DFT results

## ilmenite-type magnesium titanium trioxide, Er_Ti center, 1 of 8 replaced
PBEsol+SOC results
remark: doubtful
net spin moment of the cell: 3.841 μB
largest spin moment on one atom: 2.943 μB
largest orbital moment on one atom, in size: 2.889 μB

## cubic Cs2NaAsBr6 [Fm-3m], neutral V_Br center, 30-atom supercell
GGA-PBEsol results
net spin moment of the cell: 1 μB
largest spin moment on one atom: 0.469 μB

## monoclinic Al7P5Sb2 [Cm], Ru_Al center (site 1 of 7), 1 of 21 replaced
DFT-LDA results
remark: doubtful: the moment doesn't fit the electron count, so bands are partly filled on this k-mesh
net spin moment of the cell: 1.231 μB
largest spin moment on one atom: 0.559 μB

## trigonal Mg2SiO4 (dimagnesium silicate) [P-3m1], Na_Mg center (site 1 of 2), 1 of 12 replaced
GGA-PBEsol results
net spin moment of the cell: 0.990 μB
largest spin moment on one atom: 0.058 μB

## HfSnPtSe6, V substituting for Sn in a sheet, 1 in 4
GGA-PBEsol results
net spin moment of the cell: 1 μB
largest spin moment on one atom: 1.101 μB

## monoclinic Mg2CdZn4O7 [Cm], neutral V_Mg center (site 1 of 2), 28-atom supercell
vdW-DF results
net spin moment of the cell: 2 μB
largest spin moment on one atom: 0.440 μB

## CsRbAg2ZrTe4 [P2], P substituting for Te (site 1 of 2), 1 in 16
DFT-LDA results
remark: doubtful: the moment doesn't fit the electron count, so bands are partly filled on this k-mesh
net spin moment of the cell: 0.754 μB
largest spin moment on one atom: 0.387 μB

## SrAg2SnS3Se [P1], V substituting for Sn, 1 in 4
r²SCAN results
net spin moment of the cell: 1.074 μB
largest spin moment on one atom: 1.182 μB